First-principles data

## ClISc₂Te₂ in #11
r²SCAN+D4 results
magnetic moment: 0.00 μB per atom

## AgBi₂NaS₄ in #166
DFT (r2SCAN) results
magnetic moment: 0.00 μB per atom

## BPt₂Tc₂ in #156
r²SCANh results
largest atomic moment: 0.24 μB
magnetisation: 0.10 T

## B3 ClLi
DFT (r2SCAN) results
electronic permittivity: 2.41
experimental value: ClLi (rocksalt, Fm-3m): electronic permittivity = 2.7 (long-wavelength electronic)

## Ge₂TlY₂ in #127
r²SCAN, for the best-conducting or the mean polarisation results
energy of the lowest plasmon for the best-conducting or the mean polarisation: 14.40 eV

## F₁₆Sm₂Zr₃ in #89
DFT (r2SCAN) results
remark: 4f levels left out
calculated least direct gap: 1.59 eV

## AlGeLiSe₄ in #82
r²SCAN+rVV10 results
volume: 24.1 Å³ per atom

## MgSbI2 in P-3m1
rev-vdW-DF2 results
calculated band gap: 1.46 eV